First-principles data

r2SCAN on r2SCAN+rVV10 geometries predicts that a free-standing (011) film of 8 cation layers cut from polar orthorhombic (Pca21) ZrO2 (polar axis c, with 2 × (OH⁻ added on the positive face and H⁺ added on the negative face) per 38 Å² cell) (remark: not checked against measurements; sensitive to the arrangement of H) has a ΔE_vac (P+ surface minus P− surface) of 0.56 eV.

r2SCAN+rVV10 predicts that a free-standing (011) film of 8 cation layers cut from polar orthorhombic (Pca21) Hf0.5Zr0.5O2 (polar axis c, Hf and Zr in alternate planes, with 1 × (F⁻ added on the positive face and H⁺ added on the negative face) per 37 Å² cell) (remark: not checked against measurements; sensitive to the arrangement of H) has a ΔE_vac (P+ surface minus P− surface) of 2.48 eV.